Calculated properties

Task: estimate the DFT (r2SCAN) result for Fe2Co3Pt3 [Fmmm] (on the lattice of Fe2Co3Ni3).
Answer: net magnetic moment 1.5 μB/atom

Q: What does DFT (PBEsol) give for CdPdSi [Fmmm, orthorhombic] (at 4.5 GPa)?
A: The longest distance from Pd to its first shell of neighbours is 2.725 Å and the change in volume is -3.283 %.

Q: What does DFT (r2SCAN) give for MnNa5O6Sb [P-31c, trigonal]?
A: The largest spin moment on one atom is 4.540 μB.

Task: estimate the DFT (PBE) result for ordered Cd0.2Zn0.8S [R3m, rhombohedral].
Answer: mean electron effective mass 0.16 m_e

Q: What does SevenNet-l3i5 (machine-learned potential) give for NiSi2Ti [P4/mmm, tetragonal] (+1.5% biaxial strain in the (010) plane, other dimensions held)?
A: The energy relative to the unstrained cell is 4.975 meV/atom and the mean in-plane stress, positive in tension is 3.973 GPa.

Task: estimate the DFT (PBEsol) result for vacancy-ordered double perovskite cesium hexachlorohafnate (-1.5% biaxial strain in the (110) plane) (remark: doubtful).
Answer: hole mass (harmonic mean over directions) 1.775 m_e

Task: estimate the RPBE result for CoFe2Pd [P4mm, tetragonal] (on the lattice of Fe2CoNi).
Answer: net magnetic moment 1.9 μB/atom

Task: estimate the DFT (PBEsol) result for 4H-Ba0.5Sr0.5MnO3 (+3% biaxial strain in the (0001) plane) (remark: not the ground state).
Answer: computed band gap 0.3 eV

Q: What does DFT (PBE) give for PtRu3 [R-3m, rhombohedral] (-1.5% uniaxial strain along [1-100])?
A: The volume is 14 Å³/atom.

Q: What does DFT (PBEsol) give for Co3PdSi4 [R3, rhombohedral] (at 16 GPa)?
A: The volume is 11 Å³/atom.

Task: estimate the WC result for alpha-TiNBr [Pmmn] (+1.5% biaxial strain in the (001) plane) (remark: doubtful).
Answer: hole mass (harmonic mean over directions) 0.243 m_e

Task: estimate the DFT (PBEsol) result for Cd2MnO4 [Fmmm, orthorhombic].
Answer: formation energy -1.2 eV/atom

Q: What does DFT (PBEsol) give for NaAgCl2 [P4/mmm] (+0.8% biaxial strain in the (110) plane) (remark: without LO-TO splitting)?
A: The highest zone-center phonon frequency is 208 cm-1.

Q: What does DFT (PBEsol) give for aluminum oxide [R3m, rhombohedral] (-0.75% biaxial strain in the (0001) plane)?
A: The lowest optical phonon at the zone centre (negative if imaginary) is 226.1 cm⁻¹.

In the lab, HfSiO4 (amorphous) shows a band gap of 6.0 eV.
Task: estimate the GW (G0W0@PBE) result for HfSiO4 [Cmmm].
Answer: computed band gap 3.8 eV

Q: What does rev-vdW-DF2 give for a 2D slab of ordered W0.5Mo0.5O3 (+1.5% uniaxial strain along a shortest lattice vector) (remark: doubtful)?
A: The ionization energy is 8.2 eV.